DFT results

* Cu2 S1 Sn1 Te2 (space group Cc): SevenNet-0 (machine-learned potential) B$_0$ 48 GPa
* Bi3 Cs3 S3 Se1 Te2 (space group Cm): r2SCAN B$_0$ 32 GPa
* Cu1 Ir1 Ru1 (space group P4/nmm): MACE-MPA-0 (machine-learned potential) B$_0$ 230 GPa
* Ag1 Ba1 Cu1 S2 (space group Cmme): MACE-MPA-0 (machine-learned potential) B$_0$ 48 GPa
* MgAlGaSe2Te2 (space group C2): PBEsol B$_0$ 33 GPa
* Ge2 Ru2 Sc1 (space group I4/mmm): PET-MAD-S 1.6 (machine-learned potential) B$_0$ 150 GPa
* Nb1 Pb2 (space group Fddd): PET-MAD-S 1.6 (machine-learned potential) B$_0$ 82 GPa
* Ga1 In2 Se1 Te2 (space group Imm2): PET-OMAD-S (machine-learned potential) B$_0$ 49 GPa
* Sc4TiN5 (space group I4/mmm): PBEsol B$_0$ 227 GPa
* Al2 Ge1 S1 (space group I-42d): PET-OMat-S (machine-learned potential) B$_0$ 61 GPa
* Ca2RhZn3 (space group P63/mmc): MACE-MPA-0 (machine-learned potential) B$_0$ 57 GPa
* Zn3Ga2Sn3N8 (space group P-4): LDA B$_0$ 165 GPa